gaseous Cu(acac)(py) (name: (acetylacetonato)(pyridine)copper) was studied in ωB97M-V without VV10//ωB97X-D3(BJ) (remark: not checked against measurements), where its average static electronic dipole polarizability equals 24.0 Å³. The recoil ejection of S from the surface of reconstructed m-HfO2(001) (initially bare) with 11.4 O→S substitutions per nm² (kick along the outward normal to the S atom, which has 6 S-Hf bonds to the surface and lies 1.84 Å below the highest atom, 1.06 nm² cell at 0 K) was studied in HSE06 on r2SCAN geometries (remark: not checked against measurements), where its ΔE for removal of neutral S to infinity (all atoms frozen) equals 6.45 eV. The La(Hf)-H(i) associate in ordered Hf0.5Zr0.5O2 (Pc) (polar orthorhombic phase, Hf and Zr in alternate (001) planes, charge -2, C1 symmetry, local vibrational mode: the 2nd highest of 3) was studied in r²SCAN, where its harmonic wavenumber ν̃ equals 1154 cm^-1, its wavenumber ν̃ in the harmonic approximation for ²H on the defect's H site equals 847 cm^-1 and its ω_harm (¹⁶O→¹⁸O, one O at 2.27 Å from defect H) equals 1152 cm^-1. Within r²SCAN, the V(B)-H(i) associate in hexagonal boron nitride (at the measured lattice, charge -2, atom: B with 4 N at 1.53 to 1.64 Å, 3.0 Å from the defect) is found to have a ground-state partial charge on boron from Bader analysis of 2.24 e and a defect-induced change in the Bader charge on boron of 0.02 e.